Relaxed structures from a DFT study of C2H6 adsorbed on Al-terminated D023-ZrAl3(110)

They can include metastable forms and reference structures, such as a clean host or a free molecule. Learned potentials proposed many of the starting structures, and made any amorphous part.

A slab (Al66C2H6Zr18), relaxed in rev-vdW-DF2 with the first 48 atoms held:
92
Lattice="12.1265 0 0 -0.2084 12.1247 0 0 0 25" pbc="T T F"
Al 6.063 0 6
Al 0.993 1.01 6
Al 8.05 2.021 6
Al 2.979 3.031 6
Al 10.036 4.042 6
Al 4.966 5.052 6
Al -0.104 6.062 6
Al 6.952 7.073 6
Al 1.882 8.083 6
Al 8.938 9.094 6
Al 3.869 10.104 6
Al 10.925 11.114 6
Al 3.529 0.505 7.417
Zr 10.662 1.439 7.417
Zr 5.437 2.602 7.417
Al 0.444 3.537 7.417
Al 7.502 4.546 7.417
Zr 2.508 5.481 7.417
Zr 9.41 6.644 7.417
Al 4.416 7.579 7.417
Al 11.474 8.588 7.417
Zr 6.481 9.523 7.417
Zr 1.256 10.685 7.417
Al 8.389 11.62 7.417
Al 6.063 0 8.834
Al 0.993 1.01 8.834
Al 8.05 2.021 8.834
Al 2.979 3.031 8.834
Al 10.036 4.042 8.834
Al 4.966 5.052 8.834
Al -0.104 6.062 8.834
Al 6.952 7.073 8.834
Al 1.882 8.083 8.834
Al 8.938 9.094 8.834
Al 3.869 10.104 8.834
Al 10.925 11.114 8.834
Zr 3.451 0.581 10.25
Al 10.584 1.516 10.25
Al 5.515 2.525 10.25
Zr 0.522 3.46 10.25
Zr 7.423 4.623 10.25
Al 2.43 5.558 10.25
Al 9.488 6.567 10.25
Zr 4.495 7.502 10.25
Zr 11.396 8.665 10.25
Al 6.403 9.599 10.25
Al 1.334 10.608 10.25
Zr 8.467 11.543 10.25
Al 6.063 0 11.587
Al 8.049 2.021 11.586
Al 10.036 4.041 11.58
Al -0.104 6.063 11.585
Al 1.883 8.083 11.586
Al 3.869 10.104 11.586
Al 1.006 1.024 11.722
Al 2.966 3.018 11.722
Al 4.978 5.065 11.721
Al 6.939 7.06 11.721
Al 8.951 9.107 11.721
Al 10.912 11.101 11.721
Zr 10.654 1.448 13.05
Zr 5.445 2.594 13.049
Zr 2.501 5.489 13.05
Zr 9.418 6.636 13.047
Zr 6.473 9.531 13.05
Zr 1.264 10.678 13.05
Al 3.466 0.567 13.419
Al 0.509 3.474 13.423
Al 7.439 4.608 13.413
Al 4.48 7.517 13.42
Al 11.411 8.65 13.419
Al 8.452 11.558 13.42
Al 6.063 0.001 14.238
Al 8.049 2.021 14.236
Al 10.037 4.043 14.227
Al -0.104 6.063 14.235
Al 1.882 8.083 14.237
Al 3.869 10.104 14.237
Al 1.002 1.019 14.545
Al 2.973 3.022 14.545
Al 4.976 5.06 14.543
Al 6.945 7.063 14.543
Al 8.947 9.101 14.545
Al 10.916 11.106 14.544
H 7.602 4.295 16.696
H 10.069 3.986 17.283
H 9.595 5.693 17.403
C 7.955 4.292 17.74
C 9.425 4.694 17.831
H 7.787 3.281 18.141
H 7.313 4.985 18.304
H 9.777 4.71 18.873

A slab (Al66C2H6Zr18), relaxed in rev-vdW-DF2 with the first 48 atoms held:
92
Lattice="12.1265 0 0 -0.2084 12.1247 0 0 0 25" pbc="T T F"
Al 6.063 0 6
Al 0.993 1.01 6
Al 8.05 2.021 6
Al 2.979 3.031 6
Al 10.036 4.042 6
Al 4.966 5.052 6
Al -0.104 6.062 6
Al 6.952 7.073 6
Al 1.882 8.083 6
Al 8.938 9.094 6
Al 3.869 10.104 6
Al 10.925 11.114 6
Al 3.529 0.505 7.417
Zr 10.662 1.439 7.417
Zr 5.437 2.602 7.417
Al 0.444 3.537 7.417
Al 7.502 4.546 7.417
Zr 2.508 5.481 7.417
Zr 9.41 6.644 7.417
Al 4.416 7.579 7.417
Al 11.474 8.588 7.417
Zr 6.481 9.523 7.417
Zr 1.256 10.685 7.417
Al 8.389 11.62 7.417
Al 6.063 0 8.834
Al 0.993 1.01 8.834
Al 8.05 2.021 8.834
Al 2.979 3.031 8.834
Al 10.036 4.042 8.834
Al 4.966 5.052 8.834
Al -0.104 6.062 8.834
Al 6.952 7.073 8.834
Al 1.882 8.083 8.834
Al 8.938 9.094 8.834
Al 3.869 10.104 8.834
Al 10.925 11.114 8.834
Zr 3.451 0.581 10.25
Al 10.584 1.516 10.25
Al 5.515 2.525 10.25
Zr 0.522 3.46 10.25
Zr 7.423 4.623 10.25
Al 2.43 5.558 10.25
Al 9.488 6.567 10.25
Zr 4.495 7.502 10.25
Zr 11.396 8.665 10.25
Al 6.403 9.599 10.25
Al 1.334 10.608 10.25
Zr 8.467 11.543 10.25
Al 6.063 0 11.585
Al 8.049 2.021 11.579
Al 10.037 4.042 11.586
Al -0.104 6.063 11.586
Al 1.882 8.083 11.586
Al 3.868 10.104 11.587
Al 1.006 1.023 11.721
Al 2.966 3.018 11.721
Al 4.979 5.065 11.722
Al 6.939 7.06 11.722
Al 8.952 9.106 11.721
Al 10.912 11.101 11.722
Zr 10.654 1.448 13.048
Zr 5.445 2.594 13.049
Zr 2.5 5.489 13.049
Zr 9.418 6.636 13.05
Zr 6.473 9.53 13.048
Zr 1.264 10.677 13.05
Al 3.465 0.567 13.42
Al 0.507 3.475 13.419
Al 7.437 4.61 13.423
Al 4.479 7.517 13.419
Al 11.411 8.65 13.42
Al 8.452 11.558 13.413
Al 6.063 -0.001 14.234
Al 8.05 2.022 14.225
Al 10.037 4.041 14.235
Al -0.104 6.062 14.237
Al 1.882 8.083 14.237
Al 3.869 10.104 14.238
Al 1 1.019 14.545
Al 2.971 3.022 14.544
Al 4.974 5.061 14.545
Al 6.943 7.066 14.545
Al 8.946 9.104 14.544
Al 10.914 11.107 14.545
H 8.086 11.769 16.702
H 7.7 2.083 17.198
H 9.42 1.764 17.517
C 8.138 0.009 17.73
C 8.397 1.51 17.834
H 6.897 11.882 18.016
H 8.605 11.564 18.385
H 8.265 1.873 18.864

A slab (Al66C2H6Zr18), relaxed in rev-vdW-DF2 with the first 48 atoms held:
92
Lattice="12.1265 0 0 -0.2084 12.1247 0 0 0 25" pbc="T T F"
Al 6.063 0 6
Al 0.993 1.01 6
Al 8.05 2.021 6
Al 2.979 3.031 6
Al 10.036 4.042 6
Al 4.966 5.052 6
Al -0.104 6.062 6
Al 6.952 7.073 6
Al 1.882 8.083 6
Al 8.938 9.094 6
Al 3.869 10.104 6
Al 10.925 11.114 6
Al 3.529 0.505 7.417
Zr 10.662 1.439 7.417
Zr 5.437 2.602 7.417
Al 0.444 3.537 7.417
Al 7.502 4.546 7.417
Zr 2.508 5.481 7.417
Zr 9.41 6.644 7.417
Al 4.416 7.579 7.417
Al 11.474 8.588 7.417
Zr 6.481 9.523 7.417
Zr 1.256 10.685 7.417
Al 8.389 11.62 7.417
Al 6.063 0 8.834
Al 0.993 1.01 8.834
Al 8.05 2.021 8.834
Al 2.979 3.031 8.834
Al 10.036 4.042 8.834
Al 4.966 5.052 8.834
Al -0.104 6.062 8.834
Al 6.952 7.073 8.834
Al 1.882 8.083 8.834
Al 8.938 9.094 8.834
Al 3.869 10.104 8.834
Al 10.925 11.114 8.834
Zr 3.451 0.581 10.25
Al 10.584 1.516 10.25
Al 5.515 2.525 10.25
Zr 0.522 3.46 10.25
Zr 7.423 4.623 10.25
Al 2.43 5.558 10.25
Al 9.488 6.567 10.25
Zr 4.495 7.502 10.25
Zr 11.396 8.665 10.25
Al 6.403 9.599 10.25
Al 1.334 10.608 10.25
Zr 8.467 11.543 10.25
Al 6.063 0 11.585
Al 8.049 2.021 11.584
Al 10.036 4.042 11.588
Al -0.104 6.062 11.587
Al 1.882 8.083 11.587
Al 3.868 10.104 11.587
Al 1.007 1.024 11.721
Al 2.967 3.018 11.721
Al 4.979 5.065 11.721
Al 6.939 7.06 11.721
Al 8.952 9.107 11.722
Al 10.913 11.101 11.719
Zr 10.654 1.447 13.046
Zr 5.445 2.594 13.05
Zr 2.501 5.489 13.05
Zr 6.473 9.531 13.049
Zr 9.418 6.636 13.05
Zr 1.264 10.677 13.05
Al 3.465 0.567 13.419
Al 0.507 3.475 13.418
Al 7.438 4.609 13.42
Al 4.48 7.517 13.419
Al 11.412 8.648 13.418
Al 8.452 11.559 13.412
Al 6.063 0 14.235
Al 8.051 2.02 14.233
Al 10.036 4.04 14.239
Al -0.104 6.061 14.238
Al 1.882 8.083 14.237
Al 3.869 10.104 14.238
Al 1.001 1.02 14.543
Al 2.971 3.022 14.544
Al 4.975 5.061 14.544
Al 6.943 7.065 14.545
Al 8.947 9.104 14.543
Al 10.917 11.105 14.538
H 8.216 11.822 16.727
H 10.571 0.963 17.257
C 8.578 0.192 17.699
H 8.076 1.172 17.657
C 10.065 0.342 18.013
H 10.362 11.488 18.031
H 7.853 11.713 18.46
H 10.226 0.816 18.992

A slab (Al66C2H6Zr18), relaxed in rev-vdW-DF2 with the first 48 atoms held:
92
Lattice="12.1265 0 0 -0.2084 12.1247 0 0 0 25" pbc="T T F"
Al 6.063 0 6
Al 0.993 1.01 6
Al 8.05 2.021 6
Al 2.979 3.031 6
Al 10.036 4.042 6
Al 4.966 5.052 6
Al -0.104 6.062 6
Al 6.952 7.073 6
Al 1.882 8.083 6
Al 8.938 9.094 6
Al 3.869 10.104 6
Al 10.925 11.114 6
Al 3.529 0.505 7.417
Zr 10.662 1.439 7.417
Zr 5.437 2.602 7.417
Al 0.444 3.537 7.417
Al 7.502 4.546 7.417
Zr 2.508 5.481 7.417
Zr 9.41 6.644 7.417
Al 4.416 7.579 7.417
Al 11.474 8.588 7.417
Zr 6.481 9.523 7.417
Zr 1.256 10.685 7.417
Al 8.389 11.62 7.417
Al 6.063 0 8.834
Al 0.993 1.01 8.834
Al 8.05 2.021 8.834
Al 2.979 3.031 8.834
Al 10.036 4.042 8.834
Al 4.966 5.052 8.834
Al -0.104 6.062 8.834
Al 6.952 7.073 8.834
Al 1.882 8.083 8.834
Al 8.938 9.094 8.834
Al 3.869 10.104 8.834
Al 10.925 11.114 8.834
Zr 3.451 0.581 10.25
Al 10.584 1.516 10.25
Al 5.515 2.525 10.25
Zr 0.522 3.46 10.25
Zr 7.423 4.623 10.25
Al 2.43 5.558 10.25
Al 9.488 6.567 10.25
Zr 4.495 7.502 10.25
Zr 11.396 8.665 10.25
Al 6.403 9.599 10.25
Al 1.334 10.608 10.25
Zr 8.467 11.543 10.25
Al 6.063 0 11.586
Al 8.05 2.02 11.586
Al 10.035 4.041 11.586
Al -0.104 6.063 11.58
Al 1.883 8.083 11.585
Al 3.869 10.104 11.587
Al 1.006 1.024 11.722
Al 2.966 3.018 11.722
Al 4.979 5.065 11.721
Al 6.939 7.06 11.721
Al 8.952 9.107 11.722
Al 10.912 11.102 11.721
Zr 10.654 1.447 13.05
Zr 5.445 2.594 13.05
Zr 2.5 5.489 13.049
Zr 9.418 6.636 13.048
Zr 6.473 9.53 13.05
Zr 1.264 10.678 13.048
Al 3.466 0.567 13.419
Al 0.508 3.474 13.423
Al 7.438 4.608 13.419
Al 4.481 7.516 13.42
Al 11.412 8.649 13.413
Al 8.453 11.557 13.42
Al 6.063 0 14.237
Al 8.05 2.021 14.237
Al 10.035 4.042 14.236
Al -0.105 6.062 14.227
Al 1.883 8.084 14.234
Al 3.868 10.104 14.238
Al 1.003 1.017 14.545
Al 2.972 3.022 14.545
Al 4.974 5.061 14.544
Al 6.945 7.064 14.545
Al 8.949 9.101 14.545
Al 10.918 11.104 14.543
H 11.9 8.572 16.69
H 0.061 6.087 17.224
H 10.506 6.604 17.472
C 11.974 8.202 17.726
C 11.538 6.743 17.828
H 0.891 8.336 18.051
H 11.345 8.854 18.35
H 11.587 6.377 18.865

A slab (Al66C2H6Zr18), relaxed in rev-vdW-DF2 with the first 48 atoms held:
92
Lattice="12.1265 0 0 -0.2084 12.1247 0 0 0 25" pbc="T T F"
Al 6.063 0 6
Al 0.993 1.01 6
Al 8.05 2.021 6
Al 2.979 3.031 6
Al 10.036 4.042 6
Al 4.966 5.052 6
Al -0.104 6.062 6
Al 6.952 7.073 6
Al 1.882 8.083 6
Al 8.938 9.094 6
Al 3.869 10.104 6
Al 10.925 11.114 6
Al 3.529 0.505 7.417
Zr 10.662 1.439 7.417
Zr 5.437 2.602 7.417
Al 0.444 3.537 7.417
Al 7.502 4.546 7.417
Zr 2.508 5.481 7.417
Zr 9.41 6.644 7.417
Al 4.416 7.579 7.417
Al 11.474 8.588 7.417
Zr 6.481 9.523 7.417
Zr 1.256 10.685 7.417
Al 8.389 11.62 7.417
Al 6.063 0 8.834
Al 0.993 1.01 8.834
Al 8.05 2.021 8.834
Al 2.979 3.031 8.834
Al 10.036 4.042 8.834
Al 4.966 5.052 8.834
Al -0.104 6.062 8.834
Al 6.952 7.073 8.834
Al 1.882 8.083 8.834
Al 8.938 9.094 8.834
Al 3.869 10.104 8.834
Al 10.925 11.114 8.834
Zr 3.451 0.581 10.25
Al 10.584 1.516 10.25
Al 5.515 2.525 10.25
Zr 0.522 3.46 10.25
Zr 7.423 4.623 10.25
Al 2.43 5.558 10.25
Al 9.488 6.567 10.25
Zr 4.495 7.502 10.25
Zr 11.396 8.665 10.25
Al 6.403 9.599 10.25
Al 1.334 10.608 10.25
Zr 8.467 11.543 10.25
Al 6.063 0 11.583
Al 8.05 2.021 11.585
Al 10.036 4.042 11.587
Al -0.104 6.063 11.587
Al 1.882 8.083 11.587
Al 3.868 10.104 11.587
Al 1.006 1.023 11.721
Al 2.966 3.018 11.721
Al 4.979 5.065 11.721
Al 6.939 7.059 11.722
Al 8.952 9.106 11.721
Al 10.912 11.101 11.722
Zr 10.654 1.447 13.049
Zr 5.445 2.595 13.049
Zr 2.5 5.489 13.05
Zr 6.473 9.531 13.047
Zr 1.264 10.678 13.05
Zr 9.418 6.636 13.05
Al 3.464 0.568 13.421
Al 0.506 3.475 13.419
Al 7.438 4.609 13.42
Al 4.48 7.517 13.42
Al 11.412 8.649 13.418
Al 8.451 11.558 13.415
Al 6.062 0.001 14.231
Al 8.05 2.021 14.235
Al 10.036 4.041 14.238
Al -0.104 6.062 14.238
Al 1.882 8.083 14.238
Al 3.869 10.105 14.237
Al 1 1.02 14.544
Al 2.971 3.023 14.544
Al 4.975 5.061 14.544
Al 6.943 7.066 14.544
Al 8.947 9.103 14.542
Al 10.915 11.106 14.544
H 8.365 11.882 16.769
H 6.485 10.203 17.112
H 7.224 0.512 17.645
C 7.786 11.853 17.707
C 7.166 10.476 17.933
H 7.939 9.694 17.99
H 8.679 0.003 18.524
H 6.591 10.442 18.87
